Computed values

Formula	Symmetry	Case	Theory	Remark	Result
α-cristobalite SiO2(101) with 4.9 single silanols per nm²	-	band of the bend of OH bonded to Si (mixed with the rock of CH3 bonded to N; antisymmetric N-C stretch of CH3 bonded to N; the higher in wavenumber of 2 such; one mode per cell) at the reacting site before the step O-Hf(C5H5)(NMe2)2* → O-HfH(C5H5)(NMe2)* + MeN=CH2 (earlier: HfCp(NMe2)3 binds at O-H and loses NMe2 as HNMe2), 1.6 nm² cell	r2SCAN+rVV10	-	fraction of the band's vibrational character from the assigned motion 49 %
wurtzite AlN	P6_3mc	Ti_Al–Ge_Al complex, charge +1, spin 1/2, about Cs symmetry	DD-PBE0 on HSE06 geometries	-	net unpaired spin on all aluminum atoms combined 0.04 electrons; net unpaired spin on all germanium atoms combined 0.01 electrons; net unpaired spin on all nitrogen atoms combined 0.08 electrons; net unpaired spin on all titanium atoms combined 0.87 electrons
the reaction Si3H8* + Cl* → SiH3SiH2SiH2* + HCl* on Ni/Si-terminated NiSi(010) (axes b < a < c)	-	-	harmonic transition-state theory on r2SCAN+rVV10//rev-vdW-DF2	the same calculation in rev-vdW-DF2 missed its lab check on barriers; an adsorbate has partly split	log₁₀(k_−1/s⁻¹), reverse step, per site with θ = 1 for each reacting adsorbate, T = 300 °C 6.2
surface dissociation step CH3C(N)NC* + * → CH2C(N)NC* + H* on Al/Ru-terminated RuAl(110)	-	-	optB88-vdW//rev-vdW-DF2	not checked against measurements	reaction energy with each species adsorbed separately 0.24 eV
α-Ga2O3	R-3c	W on Ga's site, charge +3, no free-carrier scattering, 1e20 defects/cm³, averaged over directions	PBEsol (partly with r2SCAN force constants) + T-matrix and Boltzmann transport	the same calculation in r2SCAN missed its lab check on dopants that give free carriers; the defect's scattering is probably a little low	phonon thermal conductivity at 300 K with defect-induced force-constant changes but no mass difference 12.6 W m-1 K-1
SiH4* → SiH3* + H* on Cl-precovered, Si-terminated tetragonal WSi2(112) (8.0 Cl/nm²)	-	1.24 nm² cell	rev-vdW-DF2	this method missed its lab check on clean surfaces' barriers; the layer has a lower arrangement that the search missed; the surface itself rearranges; counts from the reactant's rearranged layer; may include a further rebuilding of the surface	TS energy vs. gas-phase reactant 1.45 eV; change in transition-state energy from the clean surface, with both energies relative to the gas 1.22 eV
reactant complex of the gas-phase protolysis Ti(N(CH3)2)2Cl2 + N2H4 → Ti(N(CH3)2)2(NH2NH)Cl + HCl	-	singlet	PBE0-D3(BJ)//ωB97X-D3(BJ)	not checked against measurements	ΔH_298 with respect to the isolated reactants -60.5 kJ/mol
OsAl	Pm-3m	Hf migration by the vacancy mechanism, on Al's site, paired with a vacancy of Al	optB86b-vdW on r2SCAN geometries	the same calculation in r2SCAN missed its lab check	Ea for diffusion at constant cv 3.93 eV